DFT results

We ran r²SCAN on ordered Zr0.5Hf0.5N [P4/mmm, tetragonal] and found that its density of states within about 0.2 eV of the Fermi level is 0.299 states/eV per atom and its mean Fermi velocity is 10.42 10⁵ m/s.